Simulation summary

PBEsol predicts that a neutral H interstitial in BC2As (Pmm2) (under +1% of biaxial strain in the (100) plane, 32-atom cell, from the pure elements) has a formation energy of -0.1 eV. PET-OMAD-S (machine-learned potential) predicts that a neutral Te-site vacancy (V_Te) in BeTiCTe (R3m, #160) (28-atom supercell, referenced to the pure elements) has a formation energy of 1.0 eV. PET-MAD-S 1.6 (machine-learned potential) gives a neutral Sb-site vacancy (V_Sb) (site 3 of 3) in BiSb3Te6 (Cm, #8) (30-atom supercell, referenced to the pure elements) (remark: doubtful: it includes the strain energy of another functional's geometry) a formation energy of 0.8 eV. PBEsol predicts that neutral Si on the C site (Si_C) in Si7C (P-4m2, #115) (32-atom supercell, C-rich conditions) (remark: doubtful) has a formation energy of -1.7 eV. PBEsol predicts that a neutral Si-site vacancy (V_Si) (next to 4 Si) in Si3CSn2 (P3m1, #156) (24-atom supercell, referenced to the pure elements) has a formation energy of 0.6 eV. PBEsol gives a neutral C-site vacancy (V_C) in HfC (I4/mmm, #139) (Hf-rich chemical potentials, 32 atoms per supercell, biaxial ε∥ = +1% in (001)) a formation energy of -0.7 eV. PET-OMat-S (machine-learned potential) gives a neutral Fe vacancy (next to 4 Fe and 4 Ni) in Fe3Ni (Fm-3m) (32-atom cell, Fe-rich) a formation energy of 1.5 eV. r2SCAN predicts that a neutral Cu interstitial (Cu_i) in spinel ZnIn2O4 (Fd-3m, #227) (28-atom supercell, referenced to the pure elements) (remark: doubtful: it includes the strain energy of another functional's geometry) has a formation energy of 2.5 eV.